[a mean-field microkinetic model on optB88-vdW//rev-vdW-DF2 (worse than guessing on published processes)] Rh(C₂H₄)₂(acac)/purge/H₂/purge cycle for thermal ALD of Rh on Rh(100), doses: 10 Pa for 2 s then 100 Pa for 10 s, with 5 s purges, acac: acetylacetonate (remark: this model missed its lab check; the model has no sink for the precursor's carbon, so any that stays limits growth; no growth of Rh, with solid C favoured; that may be false, as this functional puts deposition too far uphill): net Rh growth per cycle (100 °C) = 0.092 atoms/nm²